{"formula": "aluminum nitride (AlN)", "case": "osmium-for-aluminum substitution, charge -2, spin 3/2, about C3v symmetry, nucleus: Al with 4 N at 1.87 to 1.90 Å, 5.22 Å from the atom with the most spin, mean of 6 alike", "xc": "r2SCAN on HSE06 geometries", "quadrupole coupling eQVzz/h of ²⁷Al [MHz]": 2.35, "net spin on the atom (in its Voronoi cell) [electrons]": 0.004}